Simulation summary

* methylated amorphous SiO2 (a model of SiOCH), with 2.8 Si-CH3 and 1.4 OH per nm², carrying the product of O-H* + Ru(dmbd)(CO)3 → O-Ru(CO)3(dmbd·H)*, reaction Ru(CO)3(dmbd·H)* + H2 → RuH(CO)3* + dmbd·H2, surface cell area 1.45 nm², p = 10 Pa: transition-state theory on ωB97M-V//r2SCAN+rVV10 (remark: not checked against measurements; a higher saddle may lie on the way; one patch of a glass that a learned potential made; the slab may have a lower form) log10 of the net rate per site in s⁻¹ at 150 °C, ignoring competing reactions -8.4, log10 of the net rate per site in s⁻¹ at 250 °C, ignoring competing reactions -6.1, log10 of the net rate per site in s⁻¹ at 350 °C, ignoring competing reactions -4.5, log10 of the net rate per site in s⁻¹ at 450 °C, ignoring competing reactions -3.3